DFT results

Crystal	Space group	Case	Theory	Computed max. energy gap near E$_{F}$ [eV]	Computed HOMO-LUMO gap [eV]
monoclinic Cs$_{2}$Al$_{2}$As$_{2}$O$_{7}$	C2	-	PBEsol+D3	3.759	3.759
GeSi3O8	Cmmm	neutral Si-on-Ge antisite, 48-atom cell	DFT-HSE06	5.667	5.667
monoclinic ordered Hf$_{0.25}$Zr$_{0.25}$Ti$_{0.5}$O$_{2}$	P2	neutral O vacancy (site 1 of 4), 24-atom cell	WC	2.601	0.320
trigonal Sb$_{2}$STe$_{2}$	P3m1	neutral Sb vacancy (site 5 of 6), 45-atom cell	HSEsol	0.318	0.000